First-principles data

FeAs2 (space group Pnnm) by PET-OMAD-S+D3(BJ) (machine-learned potential) -> bulk modulus K 155 GPa
HfO4Sn (space group Cmmm, no. 65) by DFT (PBE) -> bulk modulus K 179 GPa
AlAs5Ga5Sb (space group P3m1, no. 156) by GFN1-xTB (tight binding) -> bulk modulus K 58 GPa
CGePbSn (space group R3m, no. 160) by DFT-LDA -> bulk modulus K 70 GPa
O3PbTa (space group Pm-3m, no. 221) by MACE-MPA-0 (machine-learned potential) -> bulk modulus K 181 GPa
ZrSe2 (space group P-3m1), at 3 GPa by GFN1-xTB (tight binding) (remark: doubtful: it relaxed to a cell whose proportions differ from the given one's by over 8%) -> bulk modulus K 57 GPa
CN2Ta4 (space group I4/mmm, no. 139) by PET-MAD-S 1.6 (machine-learned potential) -> bulk modulus K 245 GPa
CoNiRu (space group Imm2, no. 44) by PET-OMat-S (machine-learned potential) -> bulk modulus K 204 GPa
BSc3Sn (space group Pm-3m, no. 221), with the lattice vectors of Sc3BPb by DFT-LDA -> bulk modulus K 89 GPa
cristobalite-type AlO4P (space group I-4, no. 82) by DFT (PBE) -> bulk modulus K 20 GPa [experiment: AlO4P (berlinite, P3121): bulk modulus = 36 GPa (single crystal, isothermal, K' assumed 4, diamond anvil cell XRD)]
cubic Cu2Se (space group Fm-3m, no. 225) by PW91 -> bulk modulus K 94 GPa
In2Ga3AlP6 (space group Cm) by PET-OMAD-S (machine-learned potential) -> bulk modulus K 73 GPa
C15 Al2Ca by DFT-LDA -> bulk modulus K 60 GPa [experiment: bulk modulus = 47 GPa]
AlBN2 (space group R3m, no. 160) by DFT-LDA -> bulk modulus K 264 GPa
ordered Ta0.75Nb0.25Ru (space group Pmmm, no. 47) by MACE-MPA-0 (machine-learned potential) -> bulk modulus K 211 GPa
NbIr3 (space group Pm-3m) by DFT (PBE) -> bulk modulus K 315 GPa